B27Bi8F9O36 (space group P1) by r2SCAN+rVV10 => calculated band gap 0.26 eV